{"compound": "SiO2/4H-SiC(1-100) stack", "system": "O atom (bonded to 1 C at 1.46 Å and 1 Si at 1.66 Å with an angle of 108°; 6.2 Å from the defect's centre; 1.0 Å into the amorphous SiO2 from the interface) at interstitial H (charge +1; 1.3 Å into the amorphous SiO2 from the interface) in a stack", "method": "PBEsol ΔSCF on HSE06 geometries", "remark": "atoms' shifts narrowly missed their lab check; one small model of the interface", "O 1s core-level shift with respect to the mean binding energy in the interior of a-SiO2 without the defect [eV]": -0.28, "initial-state term of the O 1s XPS chemical shift, measured from the mean peak position within the amorphous SiO2 layer of the model without the defect [eV]": 0.69, "final-state contribution to the O 1s core-level shift relative to the mean line inside defect-free amorphous SiO2 [eV]": -0.97}
{"compound": "structural model 2 of SiO2 on (001)-oriented Si", "system": "O atom (bonded to 2 Si at 1.62 to 1.64 Å with an angle of 133°; 2.6 Å from the defect's centre; 1.5 Å into the amorphous SiO2 from the interface) at interstitial H (charge 0; spin moment 1 μB; 0.1 Å into the Si from the interface) in a stack", "method": "r²SCAN ΔSCF on HSE06 geometries", "remark": "atoms' shifts narrowly missed their lab check; one small model of the interface; the mean of any spin-split line", "O 1s core-level shift with respect to the mean binding energy in the interior of a-SiO2 without the defect [eV]": -0.57}
{"compound": "amorphous In-Zn-O with In:Zn = 1:2", "system": "O atom (neighbours Zn at 1.92 Å (which has 4 O), Zn at 1.92 Å (4 O), Zn at 2.01 Å (4 O), Zn at 2.20 Å (4 O)), defect-free, melt-quenched sample 3", "method": "LAK ΔSCF on r²SCAN geometries", "remark": "not checked against measurements; a learned potential made the glass", "O 1s binding energy relative to the average for oxygen in the defect-free film [eV]": 0.27}
{"compound": "o-Hf0.5Zr0.5O2(100) on a-SiO2", "system": "O atom (bonded to 1 Si at 1.58 Å and 1 Hf at 2.00 Å with an angle of 125°; 3.7 Å from the defect's centre; 0.7 Å into the amorphous SiO2 from the interface) at an O vacancy with added 2 F (charge 0; 0.7 Å into the orthorhombic Hf0.5Zr0.5O2 from the interface) in a stack", "method": "PBEsol ΔSCF on HSE06 geometries", "remark": "atoms' shifts narrowly missed their lab check; one small model of the interface; the alloy is an ordered stand-in", "O 1s core-level shift (CLS) referenced to the same atom in the defect-free cell [eV]": -0.84, "initial-state contribution to the O 1s core-level shift relative to the same atom without the defect [eV]": -0.99, "contribution of final-state screening to the oxygen 1s XPS shift compared with the same atom without the defect [eV]": 0.15}
{"compound": "amorphous SiO2 on an amorphous InGaZnO4 substrate (structural model 2)", "system": "O atom (bonded to 1 Si at 1.60 Å and 1 In at 2.15 Å with an angle of 130°; 4.0 Å from the defect's centre; 0.5 Å into the amorphous SiO2 from the interface) at an O vacancy with 2 N in place of 2 O beside it (charge 0; 1.3 Å into the amorphous InGaZnO4 from the interface) in a stack", "method": "r²SCAN ΔSCF on HSE06 geometries", "remark": "atoms' shifts narrowly missed their lab check; one small model of the interface; includes a wider rearrangement of the stack; atoms move off their sites", "O 1s core-level shift (CLS) referenced to the same atom in the defect-free cell [eV]": 0.47}
{"compound": "amorphous In-Ga-Zn oxide (In:Ga:Zn = 3:2:1)", "system": "O atom (neighbours Ga at 1.92 Å (which has 5 O), In at 2.06 Å (5 O), In at 2.12 Å (5 O); 2.67 Å from the defect) at interstitial H (charge -1; as H on metal; nearest metals Zn at 1.7 Å, In at 1.8 Å, In at 2.6 Å, In at 3.3 Å and Ga at 3.7 Å)", "method": "HSE06 ΔSCF on r²SCAN geometries", "remark": "not checked against measurements; a learned potential made the glass; usually not the lowest form at this charge; without the cell's charged background, about 0.2 eV higher per unit of positive charge", "O 1s binding energy relative to the average for oxygen in the defect-free film [eV]": -0.54}
{"compound": "Si0.5Ge0.5(100) surface with OH bound to the Si atom and H to the Ge atom of each dimer, on alternating sides of the row", "system": "O atom (in C5H2F6O2; bonded to C, and to Si of the surface; accepting an H bond from O) of reacted hexafluoroacetylacetone (enol) (inserted into a surface Ge-Si bond), 0.82 nm⁻² coverage", "method": "HSE06 ΔSCF on r²SCAN+rVV10 geometries", "remark": "not checked against measurements; one random arrangement of the alloy; other products may be lower", "ΔEB(O 1s) vs. O bonded to C in gas-phase Hhfac [eV]": -2.27}
{"compound": "SiO2 on the polar planes of GaN", "system": "O atom (bonded to 2 Si at 1.60 to 1.62 Å with an angle of 153°; 3.3 Å from the defect's centre; 3.0 Å into the amorphous SiO2 from the interface at the Ga face (0001) of GaN) at a Ga dangling bond (backed by three N) with added F (charge 0; at the interface at the Ga face (0001) of GaN) in a stack", "method": "HSE06 ΔSCF", "remark": "atoms' shifts narrowly missed their lab check; one small model of the interface", "O 1s core-level shift with respect to the mean binding energy in the interior of a-SiO2 without the defect [eV]": -0.39}
{"compound": "HfO2/SiO2 on s-Si0.75Ge0.25(001) (pseudomorphic to Si)", "system": "O atom (bonded to 2 Si at 1.64 Å with an angle of 138°; 2.5 Å from the defect's centre; 0.1 Å into the Si0.75Ge0.25 from the Si0.75Ge0.25/SiO2 interface at the channel's lower face) at interstitial H (charge 0; spin moment 1 μB; 1.4 Å into the amorphous SiO2 from the Si0.75Ge0.25/SiO2 interface at the channel's lower face) in a stack", "method": "HSE06 ΔSCF", "remark": "atoms' shifts narrowly missed their lab check; one small model of the interface; the alloy is an ordered stand-in; the mean of any spin-split line", "O 1s core-level shift (CLS) referenced to the same atom in the defect-free cell [eV]": 0.05}
{"compound": "beta-Ga2O3", "space_group": "C2/m", "system": "Li on Ga's site next to Sn on Ga's site, charge -1, on the Ga site with 6 O at 1.94 to 2.07 Å, atom: O with 1 Ga at 1.80 Å, 1 Sn at 1.97 Å and 1 Li at 2.07 Å, 2.0 Å from the defect", "method": "HSE06 ΔSCF on r²SCAN geometries", "remark": "such values missed their lab check", "oxygen 1s core-electron binding energy minus its value at the same site in the defect-free lattice [eV]": -0.80, "O 1s core-level binding energy shift relative to the average over O sites in the perfect crystal [eV]": -1.03}
{"compound": "amorphous In-Ga-Zn oxide (In:Ga:Zn = 1:3:2)", "system": "O atom (neighbours Zn at 1.93 Å (which has 4 O), Zn at 1.96 Å (4 O), Ga at 2.00 Å (5 O), Ga at 2.08 Å (5 O); 2.51 Å from the defect) at interstitial H (charge -1; as H on metal; nearest metals Ga at 1.6 Å, Zn at 2.3 Å, Zn at 2.4 Å, Ga at 2.7 Å and Zn at 3.1 Å)", "method": "LAK ΔSCF on r²SCAN geometries", "remark": "not checked against measurements; a learned potential made the glass; usually not the lowest form at this charge; without the cell's charged background, about 0.2 eV higher per unit of positive charge", "O 1s binding energy relative to the average for oxygen in the defect-free film [eV]": -0.42}
{"compound": "amorphous multicomponent oxide with In, Ga and Zn cations in a mole ratio of 2:1:2", "system": "O atom (neighbours Zn at 2.09 Å (which has 4 O), In at 2.22 Å (5 O), In at 2.23 Å (5 O), In at 2.34 Å (7 O)), defect-free, melt-quenched sample 5", "method": "HSE06 ΔSCF on r²SCAN geometries", "remark": "not checked against measurements; a learned potential made the glass", "O 1s binding energy relative to the average for oxygen in the defect-free film [eV]": -0.03}